First-principles data

Q: What does LAK on r2SCAN geometries give for an O atom (bonded to 2 In and 2 Ga at 1.85 to 2.31 Å) in amorphous InGaZnO4 (cooled at 270 K/ps) (defect-free, quenched sample 5) (remark: such values missed their lab check; a learned potential made the glass)?
A: The C_Q (e²qQ/h) of ¹⁷O is 2.51 MHz.